DFT results

According to r²SCAN+rVV10+SOC, Ga2AlBP4 [P3m1] (under biaxial strain of +1.5% in the (10-10) plane) has a V/N of 18.5 Å³ per atom.
According to WC, ZnTl2SiP4 [I-42m] has a V/N of 22.9 Å³ per atom.
According to DFT-PBEsol, CaInN (calcium indium nitride) [P4/nmm] has an elastic constant C33 of 174.4 GPa, an elastic constant C44 of 56.36 GPa, a Voigt-Reuss-Hill Poisson ratio ν_VRH of 0.259, a longitudinal wave speed cL in a polycrystal of 5.078 km/s, a polycrystalline transverse sound velocity of 2.894 km/s and a θD from the mean sound velocity of 366.5 K.
According to DFT (r2SCAN), the Hf-Zr-Pt-Ga compound HfZrPt2Ga4 [Amm2] (pressure: 8 GPa) has a lowest zone-center optical phonon frequency (negative if imaginary) of 83.91 cm-1.
According to hybrid DFT (HSE06), BaSrPtCl (barium strontium platinum chloride) [P21/m] (remark: without LO-TO splitting) has a highest phonon wavenumber at q = 0 (without LO–TO splitting) of 138 cm-1.
According to hybrid DFT (HSE06), GaAl3BAs5 [R3m] (+1.5% biaxial strain in (0001), no Poisson relaxation) (remark: without LO-TO splitting) has a highest phonon wavenumber at q = 0 (without LO–TO splitting) of 641 cm-1.
According to DFT-PBEsol, the Ru-Pt-Al compound Ru4PtAl5 [P4/mmm] has a lowest zone-center optical phonon frequency (negative if imaginary) of 69.72 cm-1.
According to DFT-PBEsol, Al5P3As2 [R3m] has a double refraction (ne − no) of -0.003.